AgAu5Zn3Ga6 (space group P-62m, hexagonal), two solute atoms near each other by r2SCAN+SOC (remark: doubtful: it includes the strain energy of another functional's geometry) → interaction energy of the pair (negative for attraction) 0.051 eV
Zr4Ni7PdSb4 (space group Pm, monoclinic), intermediate pair configuration by PET-MAD-S 1.6 (machine-learned potential) → interaction energy of the pair (negative for attraction) -0.033 eV
Mg9La16Y2 (space group C2/m, monoclinic), two solute atoms near each other by r2SCAN+SOC (remark: doubtful: it includes the strain energy of another functional's geometry) → interaction energy of the pair (negative for attraction) -0.008 eV
NiSb7Te6 (space group P1), middle pair by SevenNet-l3i5+D3(BJ) (machine-learned potential) (remark: doubtful) → interaction energy of the pair (negative for attraction) -0.323 eV